NiPdTi₂Si₂ (Pmc2₁) | MACE-MPA-0 (machine-learned potential) | arithmetic mean of the Voigt and Reuss shear moduli: 79.55 GPa | Hill Young's modulus E_H: 204.4 GPa | frequency of the highest optical mode at Γ in the computed cell: 358.7 1/cm | Voigt-Reuss-Hill Poisson ratio ν_VRH: 0.285 | longitudinal wave speed c_L in a polycrystal: 6.513 km/s | transverse elastic wave velocity in the polycrystal: 3.573 km/s